First-principles data

[r²SCAN+rVV10 shifted to the HSE06 gap] Ba3Na4As4 (space group No. 71): static index of refraction (electronic only) = 2.84, ε_inf = 8.07, real part of the complex refractive index at 589 nm = 3.30, birefringence in the long-wavelength limit = 0.171, optical birefringence at 589 nm = 0.128, threshold energy for direct absorption of 1 per micrometer = 0.84 eV
[r²SCAN+rVV10] C9H15NO7 (space group No. 9): carbon 2p occupation number per atom = 2.6, C 2p-band center vs. VBM (occupied states) = -4.42 eV, hydrogen 1s occupation number per atom = 0.6, H 1s-band center vs. VBM (occupied states) = -5.18 eV, oxygen 2p occupation number per atom = 4.7, O 2p-band center vs. VBM (occupied states) = -3.17 eV
[DFT (r2SCAN)] SnPdPt2 (space group No. 123): atomic volume = 16.2 Å³ per atom
[r²SCAN+rVV10] InHgPuSb (space group No. 47): Sb 5p partial density of states at the Fermi level per eV per Sb atom = 0.10